Calculated properties

hexagonal GaN, Mn at the Ga position next to a N monovacancy, charge +1, spin 2, about Cs symmetry, nucleus: N with 1 Mn at 1.93 Å and 3 Ga at 1.98 Å, 1.93 Å from the atom with the most spin
functional: HSE06 hybrid DFT
integrated p spin density inside the atomic PAW sphere: -0.082 electrons

cubic diamond (C), As on a lattice site next to interstitial C, charge +2, spin 1/2, about Cs symmetry, nucleus: C with 4 C at 1.52 to 1.55 Å, 2.29 Å from the atom with the most spin, mean of 2 alike
functional: HSE06 hybrid DFT
principal ¹³C hyperfine coupling constant of smallest magnitude: 25.3 MHz
¹³C hyperfine principal value A_2 (intermediate in magnitude): 26.0 MHz
largest-magnitude principal component of the carbon-13 HFC tensor: 41.0 MHz
core-polarization correction to the ¹³C Fermi-contact hyperfine coupling: -4.53 MHz